With r2SCAN+rVV10, we obtain for Co incorporated on the Bi sublattice (Co_{Bi}) in BiSbTe3 (P2/m) (ordered alloy) a Bader charge of the Co atom in charge state -1 of 0.63 e and a Bader charge of the Co atom in charge state -2 of 0.42 e.